## an extra Hf atom in amorphous Pd80Si20, relaxed from the largest voids, mean over sites
RPBE on r²SCAN geometries results
remark: the same calculation in r2SCAN missed its lab check; a learned potential made the glass; other atoms move most in some hops; single hops understate the barrier to diffusion
min E_m (single hop): 0.89 eV

## gas-phase dissociative ionization e⁻ + Si(OMe)3(dmae) → Si(OMe)3 + dmae⁺ (rearranged) + 2 e⁻, dmae: 2-dimethylaminoethoxo
ωB97M-V//ωB97X-D3(BJ) results
remark: not checked against measurements
0 K thermochemical limit for the reaction: 10.10 eV

## bromellite (beryllium oxide), substitutional boron impurity at the beryllium site complexed with a substitutional boron impurity at the beryllium site, in its lowest form at each charge
hybrid DFT (HSE06) results
remark: not checked against measurements
formation energy change ΔE_form of the defect in charge state 0 for a -1.5% hydrostatic change in cell volume: 49 meV
formation energy change ΔE_form of the defect in charge state 0 for a +1.5% hydrostatic change in cell volume: -50 meV
strain-induced shift in formation energy under -2% in-plane biaxial strain on (001), charge state q = 0: 134 meV
strain-induced shift in formation energy under +2% in-plane biaxial strain on (001), charge state q = 0: -174 meV
change in defect formation energy at -1% strain under uniaxial stress along [100] for charge state 0, most favorable orientation: -81 meV
change in defect formation energy at +1% strain under uniaxial stress along [100] for charge state 0, most favorable orientation: -177 meV

## IGZO (InGaZnO4) (P2/m), gallium vacancy complexed with a substitutional aluminum impurity at the gallium site, with its cations ordered, net spin 0 μB at charge -1 and 1 μB at charge -2, in a metastable form at charge -1
DFT (r2SCAN) results
remark: one charge is never the lowest (negative U); a lower electronic state was found; less sure for a partly filled level; such values missed their lab check
ΔE_rel at q = -1, initial geometry q = -2: 0.45 eV
Huang–Rhys factor for lattice relaxation after the charge-state change -2 → -1, evaluated in charge state -1: 15
effective phonon energy ħΩ in charge state -1, along the -1/-2 configuration coordinate: 17 meV
ΔE_rel at q = -2, initial geometry q = -1: 0.32 eV
Huang–Rhys factor for lattice relaxation after the charge-state change -1 → -2, evaluated in charge state -2: 7.1
effective phonon energy ħΩ in charge state -2, along the -1/-2 configuration coordinate: 18 meV

## amorphous gallium-zinc oxide (5:1 Ga:Zn), O atom (bonded to 2 Ga and 1 Zn; 3.32 Å from the defect) at an O vacancy (charge +2; the missing O was bonded to 3 Ga and 1 Zn; nearest metals Ga at 1.9 Å, Ga at 2.3 Å, Zn at 2.5 Å, Ga at 2.8 Å and Ga at 3.0 Å)
HSE06 on r²SCAN geometries results
remark: such values missed their lab check; a learned potential made the glass; includes a lasting rearrangement of the glass
oxygen-17 quadrupolar coupling C_Q: 5.55 MHz

## monoclinic hafnia (P21/c), substitutional tungsten impurity at the hafnium site complexed with a substitutional silicon impurity at the hafnium site, net spin 2 μB at charge -2 and 1 μB at charge -3, in a metastable form at charge -2
HISS results
remark: the pair isn't bound at some charges; this method missed its lab check
(-3/-2) defect level above the top of the valence band: 6.14 eV
(-3/-2) defect level below the bottom of the conduction band: 0.44 eV

## reaction Ir(Me-amd)(CO)2* → Ir(Me-amd)(CO)* + CO* on Ir(111) precovered with 7.4 Si per nm², 1.61 nm² cell, Me-amd: N,N'-dimethylacetamidinate
rev-vdW-DF2 results
remark: this method missed its lab check on clean surfaces' barriers; the surface itself rearranges; the barrier may be far too high, as the path may not begin at the reactant's lowest pose
transition-state energy relative to the adsorbed reactant: 1.81 eV

## amorphous indium gallium zinc oxide with an atomic ratio of In:Ga:Zn = 2:1:2, In atom (bonded to 6 O; 3.74 Å from the defect) at an O vacancy holding one H (charge +1; as H on metal; the missing O was bonded to 2 Ga and 1 Zn; nearest metals Ga at 1.7 Å, Zn at 2.1 Å, Ga at 2.8 Å, Zn at 2.9 Å and In at 3.4 Å)
HSE06 on r²SCAN geometries results
remark: such values missed their lab check, which had only other elements; a learned potential made the glass; includes a lasting rearrangement of the glass
¹¹⁵In C_Q: -141 MHz

## a 4-atom Sb cluster on Cu(100), lowest flat-lying form
r²SCAN+rVV10 results
shortest Sb-Sb distance in the cluster: 2.90 Å
shortest bond length to surface Cu: 2.56 Å
net Bader charge of the cluster: 0.15 e
total Hirshfeld spin moment of the cluster: 0.0 Bohr magnetons
binding energy of the cluster to the surface, relative to the free cluster in the same frozen geometry (positive if bound): 10.74 eV

## lone Zn adatom at an A-type step edge on the Zn(0001) surface
r²SCAN+rVV10 results
step-foot site energy referenced to the terrace: -0.899 eV

## α-cristobalite SiO2(101) with 4.9 single silanols per nm², band of the O-H stretch of hydrogen-bonded OH bonded to Si (2 modes per cell) at the reacting site before the step B-O-H* + HfCl4 → B-O-HfCl3* + HCl (earlier: BCl3 binds at O-H and loses Cl as HCl, then H2O replaces the grafted group's Cl with OH, releasing HCl (twice)), 1.6 nm² cell
r²SCAN+rVV10 results
remark: such values missed their lab check in r2SCAN+rVV10; rough for a hydrogen-bonded group
Morse-estimated fundamental ν_01: 3352 cm^-1

## amorphous form of Ga2O3, H atom (neighbours Ga at 1.60 Å (which has 3 O), Ga at 1.98 Å (4 O); nearest O at 2.62 and 2.64 Å) at an O vacancy holding two H (charge 0; as two H on metals; the missing O was bonded to 3 Ga; nearest metals Ga at 1.7 Å, Ga at 2.1 Å, Ga at 2.9 Å, Ga at 3.2 Å and Ga at 3.5 Å)
DFT (r2SCAN) results
remark: such values missed their lab check, which had only other elements; a learned potential made the glass
C_Q (e²qQ/h) of ²H: 0.070 MHz
electric field gradient asymmetry parameter: 0.30